Computed values

Within r²SCAN, Pt2Ni3B2 in C2/m is found to have a ΔEf of -0.24 eV atom⁻¹.

the In2Al2N3P (11-20) surface in P3m1 (6.8 Å slab) was studied in HSE06, where its computed Eg (direct) equals 1.508 eV.

Within r²SCAN, a Pd substitutional on Si (site 6 of 8) in 24R-SiC in R3m (12.5% Pd doping) (remark: doubtful) is found to have a cell spin magnetic moment of 0.273 Bohr magnetons and a largest local spin magnetic moment μ_spin of 0.096 Bohr magnetons.

Within AM05, a neutral vacancy on the Ag sublattice (site 2 of 3) in Ag5Al in Pmmn (24-site supercell) is found to have an average DOS within approximately ±0.4 eV of the Fermi level of 0.306 states/eV per atom.

Within LDA, V9S8 in P1 (remark: doubtful: the average over energy may be far from the value at the Fermi level itself, and can even change the other way) is found to have an average DOS within approximately ±0.4 eV of the Fermi level of 0.637 states/eV per atom.

Within EAM (force field), Ti5Pd in P2/m is found to have a B0 of 126 GPa.

Within r2SCAN+D3(BJ)-ATM, the BeCdSe2 (010) surface in Pmc2_1 (13.9 Å slab) is found to have a computed Eg (direct) of 2.250 eV.

Within WC, the Co2CuAl3 (110) surface in P4/mmm (10.0 Å slab) is found to have a workfunction of 4.69 eV.

SrAg2GeSi in I4mm was studied in PBEsol, where its computed band gap equals 0.00 eV.

Within AM05, CsRbInBiI6 in R3 (remark: doubtful: it includes the strain energy of another functional's geometry) is found to have a ΔEf of -0.97 eV atom⁻¹.

Within MACE-MPA-0 (machine-learned potential), the In4GaPAs4 (010) surface in Cm (4.2 Å slab) is found to have a surface energy of 0.42 J/m².

Within GAM, Co4Pd3Ni3 in P3m1 (remark: doubtful: it includes the strain energy of another functional's geometry) is found to have a ΔEf of 0.11 eV atom⁻¹.

the Zr4Zn2S (010) surface in C2/m (9.4 Å slab) was studied in r²SCAN, where its workfunction equals 3.41 eV.

Within HISS, Hf3NiGe2 in Pnma is found to have an average DOS within approximately ±0.4 eV of the Fermi level of 0.374 states/eV per atom.

Nb8Mn3Fe5 in Pm-3m was studied in HSE06, where its average DOS within approximately ±0.4 eV of the Fermi level equals 0.594 states/eV per atom, its electron spin polarization in an energy window around EF equals 11.69 % and its largest local spin magnetic moment μ_spin equals 3.113 Bohr magnetons.

TiSn4Se10 in P-3m1 was studied in rVV10, where its c33 equals 34.31 GPa, its c44 equals 8.49 GPa and its ν (Hill average) equals 0.288.

Within HSE06, the InNiO3 (11-20) surface in R3c (7.8 Å slab) is found to have a magnetic moment per atom of 0.20 μB/atom.

A Se substitutional on Sb in AuSnSb in P2_13 (1 out of 8) was studied in rMS-RPBEl (remark: doubtful: it includes the strain energy of another functional's geometry), where its energy of substitution equals 0.05 eV.

Within r²SCAN, a Ge substitutional on Bi in β-Bi2Ti4O11 (1 out of 6) is found to have a cell spin magnetic moment of 1 Bohr magnetons and a largest local spin magnetic moment μ_spin of 0.163 Bohr magnetons.

Si substituting for Al in purple plague (AuAl2) in Fm-3m (1 in 16) was studied in LDA (remark: doubtful: it includes the strain energy of another functional's geometry), where its energy of substitution equals 0.77 eV.

Within TASK, the Ti2WCu (110) surface in P4/mmm (8.9 Å slab) is found to have an average DOS within approximately ±0.2 eV of the Fermi level of 0.876 states/eV per atom.

A Nb substitutional on Ta in TaWS2Te2 in P-6m2 (11.1% Nb doping) was studied in r2SCAN+D3(BJ) (remark: doubtful: the cells may differ in a second way, such as a distortion that only some of them made, so their differences needn't come from the stated change), where its unit cell dimension a equals 3.411 Å, its c-axis lattice parameter equals 13.21 Å, its mean distance between the dopant and its 6 nearest neighbours equals 2.513 Å and its relative change in volume per atom equals 0.188 %.

Within PBEsol, the Ca2Ni3O8 (110) surface in C2/m (5.0 Å slab) is found to have a surface energy of 1.10 J/m².

A neutral vacancy on the Pb sublattice (site 2 of 3) in MgPb3Se2Te2 in R3m (32-site supercell) was studied in HSE06, where its computed largest energy gap near the Fermi level equals 1.032 eV and its computed gap between the highest occupied and lowest unoccupied levels equals 0.000 eV.

Within r²SCAN, Ba3Zn4Ga2 in C2/m (remark: doubtful: the k-mesh, or the interpolation on it, may be too coarse) is found to have a unit cell dimension a of 12.66 Å, a cell length b of 4.411 Å, a c-axis lattice parameter of 9.260 Å and a conventional unit cell angle β of 94.06 °.

An As substitutional on In in PdIn in Pm-3m (1 out of 16) was studied in HSE06, where its average DOS within approximately ±0.4 eV of the Fermi level equals 0.269 states/eV per atom.

Within HSE06, perovskite SrHfS3 in Pnma is found to have a computed Eg (direct) of 2.320 eV.

Within rMS-RPBEl, Fe9Al15O32 in C2/m (remark: not the ground state) is found to have an average DOS within approximately ±0.4 eV of the Fermi level of 0.211 states/eV per atom, an electron spin polarization in an energy window around EF of -99.08 % and a largest local spin magnetic moment μ_spin of 3.765 Bohr magnetons.

Within r2SCAN+rVV10+SOC, a Pb substitutional on Ga (site 1 of 3) in Sr2Ir3AuGa4 in C222 (1 out of 12) is found to have an average DOS within approximately ±0.4 eV of the Fermi level of 0.471 states/eV per atom.

the KNa4I5 (100) surface in Immm (4.6 Å slab) was studied in HSE12, where its computed Eg (direct) equals 4.753 eV.

A Cd substitutional on Ga in NiGaAlO4 in Imma (1 out of 4) was studied in PBEsol+DMFT (remark: not the ground state), where its maximum PM-phase persistent d-shell moment equals 1.835 Bohr magnetons and its maximum short-time (τ = 0) d-shell moment equals 1.879 Bohr magnetons.

Neutral H in an interstitial position in Y6RuO12 in R-3 (38-site supercell) was studied in HSE06, where its average DOS within approximately ±0.4 eV of the Fermi level equals 0.114 states/eV per atom, its electron spin polarization in an energy window around EF equals 80.17 %, its cell spin magnetic moment equals 5 Bohr magnetons and its largest local spin magnetic moment μ_spin equals 1.907 Bohr magnetons.